Calculated properties

As measured, BiFeO3 (R3c) has an ordered moment of 3.8 μB (for Fe, approximate).
Task: estimate the RPBE result for α-bismuth ferrite.
Answer: highest spin moment of any atom 3.799 μ_B

Task: estimate the DFT-PBEsol result for the magnesium nickel oxide MgNiO₂ [R3̄m].
Answer: highest spin moment of any atom 1.541 μ_B

Q: What does DFT-PBEsol give for a neutral S vacancy in CaSO4 [P6222] (36-atom cell) (remark: doubtful)?
A: The highest spin moment of any atom is 0.553 μ_B.

Task: estimate the DFT (r2SCAN) result for the magnesium vanadium fluoride MgVF₅ [C2/c].
Answer: highest spin moment of any atom 1.872 μ_B